Ru(0001) slab with an ordered (2×2) overlayer of O adatoms in threefold hcp positions (¼ monolayer), F atom (bonded to C; one of 3 alike) of intact adsorbed CF3, adsorbed at an areal density of 0.99/nm² by r2SCAN ΔSCF on r2SCAN+rVV10 geometries (remark: its lab check passed, but had no case like this) => F 1s binding energy (referenced to the Fermi level, calibrated to one measured line) 685.55 eV
α-Al$_2$O$_3$, defect pair of a C-for-Al substitution and an Y-for-Al substitution, charge 0, spin 1/2, about C1 symmetry, nucleus: O with 1 C at 1.38 Å, 2 Al at 1.94 to 2.17 Å and 1 Y at 2.29 Å, 1.38 Å from the atom with the most spin by HSE06 => smallest-magnitude principal value of the ¹⁷O hyperfine tensor 0.20 MHz, principal component of A(¹⁷O) with the second-largest magnitude -2.16 MHz, oxygen-17 hyperfine interaction tensor eigenvalue farthest from zero -45.2 MHz, core-polarization contribution to the ¹⁷O isotropic hyperfine coupling constant 9.42 MHz
gas-phase dissociative electron attachment e⁻ + Y(OH)(OEt)2 → Y(OEt)2 + OH⁻ by r2SCAN-D4//ωB97X-D3(BJ) (remark: not checked against measurements) => thermochemical threshold E$_{th}$(0 K) 3.47 eV
CH$_3$CH$_2$OH* → CH$_3$CH$_2$O* + H* on Mo(110) precovered with 2.9 (CH$_3$)$_3$CN/nm², periodic surface cell of 1.75 square nanometres by harmonic transition-state theory on RPBE//rev-vdW-DF2 (remark: the reactant is unbound in this method, so this means little) => lg(k$_{fwd}$/s⁻¹) at 200 °C 7.4, lg(k$_{fwd}$/s⁻¹) at 300 °C 8.2, lg(k$_{fwd}$/s⁻¹) at 400 °C 8.8
the gas-phase protolysis Ti(N(CH3)2)4 + (CH3)2NNH2 → Ti(CH3N(CH3)NH)(N(CH3)2)3 + HN(CH3)2 by PBE0-D3(BJ)//ωB97X-D3(BJ) (remark: the same calculation in ωB97M-V missed its lab check on transition metals' reaction enthalpies) => heat of reaction ΔH at 298 K -20.1 kJ/mol
3C-SiC, Sr-for-Si substitution, charge state +2, 2 unpaired electrons by HSE06 (partly with r2SCAN force constants) + T-matrix (remark: not checked against measurements; the defect's scattering is probably a little low; a charged defect's resonance can depend on the cell's size; leaves out scattering by the defect's spin or reorientation; from a small supercell, whose images affect the defect strongly) => lowest resonance frequency in phonon scattering from the phase shifts, including broad resonances 2.9 THz
beta-Ga$_2$O$_3$ (C2/m, monoclinic), defect pair of a Hf-for-Ga substitution and a Li-for-Ga substitution, charge +1, spin 1, on the Ga site with 4 O at a mean 1.84 Å and the Ga site with 6 O at a mean 2.00 Å, about C1 symmetry, nucleus: Ga with 4 O at 1.82 to 1.89 Å, 3.55 Å from the atom with the most spin by DD-PBE0 on HSE06 geometries (remark: the isotropic part lacks core polarization) => isotropic hf interaction constant a of ⁶⁹Ga -40.4 MHz, anisotropic part (A∥ − a$_{iso}$)/2 of the ⁶⁹Ga hyperfine interaction 0.69 MHz
amorphous HfO2 with 6.7 F per nm², C atom (bonded to O and Mo; one of 6 alike) of intact adsorbed Mo(CO)6, coverage 0.84 per nm² by r2SCAN ΔSCF on r2SCAN+rVV10 geometries (remark: not checked against measurements; one small patch, and a learned potential made the glass; the surface is metastable, as it has a lower form) => C 1s CLS relative to the C bonded to O and Mo in gas-phase molybdenum hexacarbonyl -0.02 eV, initial-state part of the C 1s shift (relative to C bonded to O and Mo in gaseous hexacarbonylmolybdenum) 0.77 eV, final-state (screening) part of the C 1s shift (relative to C bonded to O and Mo in gaseous hexacarbonylmolybdenum) -0.79 eV
a single Pt adatom at an A step (with a square microfacet) of Cu(111) by transition-state theory on r2SCAN+rVV10 (remark: this method missed its lab check on barriers; the adatom is metastable, as it's lower once it enters or rearranges the surface; the prefactor is assumed, and may be tenfold off) => exchange-mediated step-descent rate per path, 25 °C 2.3e+10 s⁻¹, exchange-mediated step-descent rate per path, 100 °C 5.2e+10 s⁻¹
Br-terminated Si(100)-(2×1) (one Br per dimer atom), one impact of a neutral 50 eV Ar atom, polar angle 75° from the surface normal, flight line 1.18 Å from Br 2.1 Å over the top and 0.66 Å from Br 2.1 Å over the top, slab temperature 0 K, depth = distance below the highest host atom, negative if above by r2SCAN molecular dynamics (remark: one trajectory, not a mean) => slab KE at t = 0.8 fs 0.00 eV, slab KE at t = 5 fs 0.00 eV, slab KE at t = 9.2 fs 0.00 eV, slab KE at t = 13.4 fs 0.00 eV, slab KE at t = 17.6 fs 0.00 eV, slab KE at t = 21.7 fs 0.00 eV
Li-Ga co-doped wurtzite ZnO with 25% Li and 25% Ga on the cation sites, zero pressure, single Zn$_{24}$Li$_{12}$Ga$_{12}$O$_{48}$ SQS realization, lowest switching path found with all atoms free to move independently, 48 f.u. by HSE06 on r2SCAN+rVV10 geometries => theoretical electronic band gap (at the transition state) 2.11 eV
CH3COOH adsorbed on bare Re(0001), not dissociated, surface concentration 0.95E14 cm-2 by vdW-DF2 (remark: the same calculation in r2SCAN+rVV10 missed its lab check; at best metastable, as a reacted form is lower in r2SCAN+rVV10) => E$_{ad}$ (negative values indicate attraction to the surface) -0.64 eV
amorphous In-Ga-Zn oxide (In:Ga:Zn = 3:2:1), O atom (bonded to 3 In and 1 Ga; 3.53 Å from the defect) at interstitial H (charge +1; as a hydroxyl; nearest metals Ga at 2.4 Å, In at 2.6 Å, Ga at 2.7 Å, Ga at 3.1 Å and Ga at 3.2 Å) by LAK on r2SCAN geometries (remark: such values missed their lab check; a learned potential made the glass; includes a lasting rearrangement of the glass) => oxygen-17 quadrupolar coupling C_Q 1.87 MHz
amorphous 3:1:1 indium-gallium-zinc oxide, In atom (bonded to 6 O; 2.58 Å from the defect) at interstitial H (charge +1; as a hydroxyl; nearest metals In at 2.6 Å, In at 2.6 Å, In at 2.6 Å, Ga at 2.7 Å and In at 2.8 Å) by r²SCAN (remark: not checked against measurements; a learned potential made the glass; includes a lasting rearrangement of the glass; without the cell's charged background, about 0.2 eV higher per unit of positive charge; with the core hole its sign may differ) => In 1s XPS binding energy shift (initial-state approximation) referenced to the mean of all In sites in the defect-free film -0.09 eV, initial-state contribution to the In 1s binding energy shift, referenced to the same atom with no defect present 0.18 eV
Si–O bond cleavage in the low-k organosilicate cluster model Si(CH$_3$)$_2$(OH)–OSi(OH)$_3$ by HF$_2$⁻ with NH$_4$⁺ in aqueous solution, microsolvated by 3 additional H2O, c(preassociated etchant) = 1 mol/L, associative path by LC-ωPBE-D3(BJ)/SMD//B3LYP-D4 (remark: this method missed its lab check) => G(reactant complex) − G(separated reactants) at 25 °C 8.4 kJ/mol, first transition-state free energy referenced to the reactants at infinite separation (silicon–fluorine bond formation, 25 °C) 73.0 kJ/mol, free energy of the adduct intermediate relative to the isolated reactants at 25 °C 63.1 kJ/mol, Gibbs free energy of TS2 (Si–O bond cleavage with H transfer) relative to the separated reactants at 25 °C 69.8 kJ/mol, free energy of the product complex with respect to the isolated reactants at 25 °C 20.4 kJ/mol
interstitial Y in amorphous AlN, charge: +1, configurational average over supercells by r²SCAN (remark: not checked against measurements; a learned potential made the glass; a lower path may be missing) => barrier for 10 Å migration out of its deepest site 4.43 eV
SiH(GeH$_3$)$_2$-GeH$_3$ Si-Ge bond oxidation by peracetic acid (PAA) with HF in water, cluster model of SiGe, 1 mol dm⁻³ preassociated etchant, 3 further water molecules treated explicitly, oxidation in one elementary step by LC-ωPBE-D3(BJ)/SMD//B3LYP-D4 (remark: this method missed its lab check) => G(reactant complex) − G(separated reactants) at 25 °C 13.1 kJ/mol, free-energy barrier relative to infinitely separated reactants, Si-O forms, Ge-O forms, Si-Ge breaks, O-O breaks, 2 H transfers, 25 °C 142.5 kJ/mol, free energy of the product complex with respect to the isolated reactants at 25 °C -395.4 kJ/mol
SiH$_3$N(CH$_3$)$_2$* dissociation into SiH$_2$N(CH$_3$)$_2$* and H* on Si-terminated Mo$_3$Si(110) with 8.9 preadsorbed Cl atoms per nm², periodic surface cell of 1.35 square nanometres by optB88-vdW//rev-vdW-DF2 (remark: the same calculation in rev-vdW-DF2 missed its lab check on clean surfaces' barriers; the layer rearranges into a higher form than its reference, and a lower one may exist) => barrier height from the adsorbed reactant to the transition state 1.84 eV, apparent activation energy relative to the gas-phase reactant 1.30 eV
zinc-blende ZnS(110), with one H2S for each top Zn, a third of them split into SH and H, band of the Si-S stretch of SH bonded to Si and Zn (one mode per cell) at the reacting site after the step S-H* + SiMe3(NMe2) → S-SiMe3* + HNMe2, 1.2 nm² cell by rev-vdW-DF2 (remark: the product may have lower forms) => mean bond distance of the stretching bonds 2.228 Å
AlH(CH$_3$)* on Al/Cu-terminated θ-CuAl$_2$(101) by r2SCAN+rVV10//rev-vdW-DF2 (remark: the same calculation in rev-vdW-DF2 missed its lab check) => E$_f$ relative to Al(s) and CH$_4$(g) 0.06 eV
ordered In$_{0.25}$Al$_{0.75}$P (P$\bar{4}$3m, cubic), W-for-Al substitution, ordered alloy by r2SCAN with HSE06 band edges (remark: such peaks were too low in GaN) => emission peak energy for radiative hole capture in charge state 0 1.40 eV
clean Au(111), ordered monolayer of the phosphonic acid C11H25O3P (R-PO(OH)2 → RPO3H* + ½ H2, R = undecyl), 3.92 molecules/nm², 2 per cell by r2SCAN+rVV10 on rev-vdW-DF2 geometries (remark: this kind of calculation missed its lab check; such changes were mostly too negative; without the herringbone reconstruction) => change in work function after coating (Δφ) -0.46 eV
bare NiAl(110), ordered monolayer of the sulfonic acid C12H26O3S (R-SO3H → RSO3* + ½ H2, R = dodecyl), 3.46 molecules per nm², 2 per cell by rev-vdW-DF2 (remark: this kind of calculation missed its lab check; such tilts were far too large) => average chain tilt angle with respect to the surface normal 49.5 deg
Pt(MeCp)Me3 adsorbed on bare Ta(110), coverage 0.81 per nm², intact by vdW-DF2 (remark: the same calculation in r2SCAN+rVV10 missed its lab check; partly dissociated, with a bond stretched by over 18%; at best metastable, as a reacted form is lower in r2SCAN+rVV10) => E$_{ad}$ (negative values indicate attraction to the surface) -1.44 eV
amorphous Ga-Zn oxide (Ga:Zn = 5:1), Ga atom (neighbours O at 1.87, 1.87 and 1.95 Å; H at 1.56 Å; nearest metal Ga at 3.03 Å; 1.56 Å from the defect) at an O vacancy holding one H (charge +1; as H on metal; the missing O was bonded to 2 Ga and 1 Zn; nearest metals Ga at 1.8 Å, Ga at 2.2 Å, Zn at 2.4 Å, Ga at 2.9 Å and Ga at 3.1 Å) by HSE06 ΔSCF on r2SCAN geometries (remark: not checked against measurements; a learned potential made the glass; without the cell's charged background, about 0.2 eV higher per unit of positive charge) => Ga 2p core-level binding energy shift relative to the Ga average in the defect-free film 0.41 eV
amorphous Ga-Zn mixed oxide with a molar Ga-to-Zn ratio of 1:5, O atom (of a hydroxyl; neighbours Ga at 1.90 Å (which has 4 O), Zn at 2.08 Å (4 O), Zn at 2.26 Å (5 O); H at 1.012 Å; 1.01 Å from the defect) at interstitial H (charge +1; as a hydroxyl; nearest metals Ga at 2.4 Å, Zn at 2.4 Å, Zn at 2.5 Å, Ga at 2.6 Å and Zn at 2.7 Å) by r2SCAN with a full core hole (remark: such values missed their lab check; a learned potential made the glass) => oxygen K-edge absorption threshold shift ΔE relative to the same atom in the absence of the defect 1.85 eV, shift of the intensity-weighted mean energy of the O K-edge absorption vs. the same atom with the defect absent 1.04 eV
anatase TiO2 (I41/amd), Fe on Ti's site, net spin 3 μB at charge +1 and 4 μB at charge 0 by DD-r2SCAN + one-dimensional multiphonon theory with HSE06 coupling (remark: the same atoms are lower as another defect; from an extrapolated curve; other routes probably dominate; such values missed their lab check badly, and real capture can be far faster) => direct multiphonon-emission cross section for conduction-band electron capture at 300 K, q = +1 8.1e-24 cm²
W replacing Si at the Ru(0001)/C54 TiSi$_2$(001) coincidence interface, one impurity atom per 0.79 nm², supercell of 1:3 surface unit cells, 29.9° in-plane rotation, 2% and 1.4% strain applied to ruthenium, indexed with a < b < c by r²SCAN (remark: not checked against measurements; an idealized interface, with no sites tried inside the Ru; the conductor would break within itself first) => E$_{seg}$^FS from substitutional bulk TiSi$_2$ to the Ru fracture surface (negative = favorable) 0.21 eV
AlN, Hf-for-Al substitution, charge -1, spin 1, about Cs symmetry, nucleus: Al with 4 N at 1.81 to 1.90 Å, 3.24 Å from the atom with the most spin, mean of 2 alike by HSE06 (remark: the ground state is unsure; the sign means little, as η is near 1) => e²qQ/h of ²⁷Al 3.52 MHz, EFG asymmetry parameter η 1
O vacancy–NH complex near the amorphous SiO$_2$/amorphous InGaZnO$_4$ interface (model 2), 1.3 Å into the a-InGaZnO$_4$ from interface 2 by HISS (remark: one site in one model; the glass itself may hold the carrier; the passivant doesn't stay bonded at the defect; the defect moves or rebonds away from this site; includes a wider rearrangement of the stack; an unsure charge correction; the same calculation in HSE06 missed its lab check) => Fermi level above the amorphous InGaZnO$_4$ VBM at which charge states +5 and 0 have equal formation energy 2.68 eV
(01$\bar{1}$2) surface of α-AlF$_3$ at its hexacoordinate site, reaction AlI2* + F* → Al vacancy + AlFI2(g) at a top Al atom (originally bonded to 6 F), in-plane supercell area: 1.92 nm2 by RPBE//r2SCAN+rVV10 (remark: not checked against measurements; a state may be metastable) => desorption energy (E$_{des}$) of the etch product 1.75 eV
amorphous In-Zn mixed oxide with a molar In-to-Zn ratio of 1:2, Zn atom (bonded to 5 O; to 6 O without the defect; 2.33 Å from the defect) at an O vacancy (charge 0; the missing O was bonded to 4 Zn; nearest metals Zn at 1.4 Å, Zn at 1.6 Å, Zn at 1.7 Å, Zn at 2.3 Å and Zn at 3.1 Å) by r²SCAN (remark: not checked against measurements; a learned potential made the glass; with the core hole its sign may differ) => Zn 1s XPS binding energy shift (initial-state approximation) referenced to the mean of all Zn sites in the defect-free film 0.26 eV, initial-state contribution to the Zn 1s binding energy shift, referenced to the same atom with no defect present 0.30 eV